First-principles data

RbIrS2 in R3m by r²SCAN → magnetic moment 0.0 μB/atom